A surface Ru atom (bonded to 9 Ru, and to C of the adsorbate; level with the adsorbate-free surface's top heavy atom; one of 3 alike) beside reacted Hf(MeCp)2Me(OMe) (split into C13H17HfO (on Ru) and CH3 (on Ru)) on adsorbate-free Ru(0001) (θ = 0.63 nm⁻²) was studied in RPBE ΔSCF on r2SCAN+rVV10 geometries (remark: its lab check passed, but had no case like this; other products may be lower), where its Fermi-referenced Ru 3d5/2 XPS binding energy calibrated to a single measured peak equals 279.71 eV and its XPS chemical shift of Ru 3d5/2 from the substrate component equals -0.29 eV.